baddeleyite (ZrO₂), Ti–vacancy complex (Ti_{Zr}–V_{O}), charge -1, spin 1/2, on the O site with 3 Zr at a mean 2.09 Å, about C1 symmetry, nucleus: Zr with 6 O at 2.04 to 2.29 Å, 3.36 Å from the atom with the most spin / PBEsol on HSE06 geometries (remark: hardly checked against measurements for such a metal; the isotropic part lacks core polarization) / ⁹¹Zr anisotropic hyperfine coupling constant b (A∥ = a + 2b): -1.30 MHz
fluorinated rutile SnO₂(110) slab with 9.3 surface F per nm², reaction Sn* + 4 F* + 2 HI(g) → Sn vacancy + SnF2I2(g) + 2 HF(g) at a top Sn atom (originally bonded to 5 O and 1 F), 1.29 nm² surface cell / rev-vdW-DF2//r2SCAN+rVV10 (remark: r2SCAN+rVV10 missed its lab check on which materials etch; sensitive to the slab's thickness) / net reaction energy per atom removed: 3.29 eV
TaC [Fm3̄m], La diffusing by the vacancy mechanism, occupying the Ta lattice site, associated with a missing Ta atom / r²SCAN (remark: this method missed its lab check) / Ea for diffusion at constant cv: 4.86 eV
diffusion of S within the plane of the Σ3 (111)/[11̄0] symmetric tilt GB of FCC Ir / RPBE (remark: the same calculation in r2SCAN missed its lab check) / sum of migration energy along [11̄0] and any defect formation energy: 2.54 eV / sum of migration energy along [112̄] and any defect formation energy: 2.54 eV